Computed values

## Cu2HgSnTe4 [Pnma]
a learned potential, on a structure that the potential relaxed and DFT didn't results
volume by a learned potential, on a structure that it relaxed and DFT didn't: 29.45 Å³ per atom
formation energy by a learned potential, on a structure that it relaxed and DFT didn't: -0.179 eV per atom
energy above rivals by a learned potential, on a structure that it relaxed and DFT didn't: 29 meV per atom

## ScZr6N8 [Fm-3m]
DFT-r2SCAN results
net moment: 0.0 μB/atom

## YIr2Si2 [I4/mmm]
DFT-r2SCAN results
bulk modulus: 188 GPa

## BaAg2SnS4 [I222]
r2SCAN+rVV10 results
bulk modulus: 43 GPa

## Ra2Pa2O7 [Imma]
DFT-HSE06 results
computed band gap: 4.9 eV

## ZnO [F-43m]
DD-r2SCANH with spin-orbit coupling results
excess of the least direct gap over the band gap by DD-r2SCANH: 0.00 eV

## Ti5N6 [Cmcm]
DFT-r2SCAN results
volume: 10 Å³/atom

## Ga2GeTe2 [P-3m1]
r2SCAN+rVV10 results
volume: 29 Å³/atom

## Ca5MgMn11BeP12(10-1) surface [P1]
DFT-r2SCAN results
surface energy: 1.2 J/m2

## Ru2O5 [C2/c], (20-1) surface
DFT-r2SCAN results
work function: 6.5 eV

## Cs4Na3CaAsTe3 [C2/m]
HSE06+D3 results
volume: 37 Å³/atom

## PdPtF8 [C2]
r2SCAN+rVV10 results
net moment: 0.0 μB/atom